Calculated properties

According to PBEsol on HSE06 geometries, a vacancy of B next to interstitial H in h-BN (P63/mmc) (at the measured lattice, charge 0, spin 1, about C2v symmetry, nucleus: B with 3 N at 1.44 to 1.45 Å, 3.7 Å from the atom with the most spin, mean of 2 alike) has an isotropic hyperfine parameter a for ¹¹B of 4.75 MHz, an axial part b of the boron-11 hyperfine tensor (where A∥ = a + 2b) of 0.91 MHz, an e²qQ/h for ¹¹B of 3.41 MHz and a Voronoi spin population of the atom of 0.010 electrons.